Computed values

Compound, System, Theory, Remark, Result
"B_Si in ScSi(010) (Sc-terminated, site depth 0.4 Å)", axes c < a < b, r2SCAN+rVV10 on rescaled rev-vdW-DF2 geometries, "the same calculation in rev-vdW-DF2 missed its lab check on pure metals; run without spin, though it may be magnetic", "ΔE_sub (B from BH3(g) − 3/2 H2(g), Si to Si(s)) -0.10 eV"
gas-phase reaction La(OSiMe3)3 → La(OSiMe3)2 + OSiMe3, -, a collision-limit estimate on PBE0-D3(BJ), not checked against measurements, log₁₀ of the upper-bound high-pressure-limit rate coefficient in s⁻¹ at 200 °C -36.5; log₁₀ of the upper-bound high-pressure-limit rate coefficient in s⁻¹ at 300 °C -26.6; log₁₀ of the upper-bound high-pressure-limit rate coefficient in s⁻¹ at 400 °C -19.6